[HSE06 on r2SCAN geometries] glassy InGaZnO4, Ga atom (bonded to 4 O; 3.34 Å from the defect) at an O vacancy holding one H (charge +1; as H on metal; the missing O was bonded to 1 In, 1 Ga and 2 Zn; nearest metals Ga at 1.9 Å, Zn at 2.3 Å, Zn at 2.4 Å, In at 2.5 Å and Zn at 3.2 Å) (remark: such values missed their lab check; a learned potential made the glass): gallium-71 quadrupolar coupling C_Q = 7.3 MHz